Calculated properties

| Crystal | Case | Method | Remark | Change in adsorption energy from the clean surface (positive if weaker) [eV] |
|---|---|---|---|---|
| Ru(Me-amd)2(CO)2 adsorbed on Ru(0001) precovered with 4.4 C2H5 per nm² | 1.59 nm² cell, Me-amd: N,N'-dimethylacetamidinate | r2SCAN+rVV10//rev-vdW-DF2 | the same calculation in rev-vdW-DF2 missed its lab check on clean surfaces; the layer rearranges into a higher form than its reference, and a lower one may exist; the search may have missed a lower arrangement of the layer; it binds differently on the clean surface | 2.98 |
| Mo(CH2CHCH2)4 adsorbed on Mo(110) precovered with 2.9 CH2CHCH2 per nm² | 1.75 nm² cell | optB88-vdW//rev-vdW-DF2 | the same calculation in rev-vdW-DF2 missed its lab check on clean surfaces; the layer rearranges into a higher form than its reference, and a lower one may exist; the search may have missed a lower arrangement of the layer; it binds differently on the clean surface | 1.03 |